First-principles data

## C54-Si2Ti, dilute S solute
r²SCAN results
enthalpy of solution of S substituting for Si: -0.30 eV
enthalpy of solution of S substituting for Si at the solubility limit: 1.41 eV
relaxation volume of S on the Si site: -0.7 Å3
binding energy between a vacancy and substitutional sulfur on the silicon site: 0.75 eV